Calculated properties

| formula | symmetry | system | theory | conduction-band effective mass [mₑ] |
|---|---|---|---|---|
| monoclinic YLuSi₂O₇ | No. 5 | uniaxial [001] strain of -1.6% | TPSS | 0.49 |
| rhombohedral Pb₃Ge₂Te₅ | No. 166 | +2% (101̄0) biaxial strain, out-of-plane dimension fixed | PBEsol | 0.11 |
| tetragonal CaMgNF | No. 119 | - | PBE+rVV10L | 0.25 |
| spinel CdIn₂O₄ | - | biaxially strained by +0.8% in the (001) plane | PBE | 0.15 |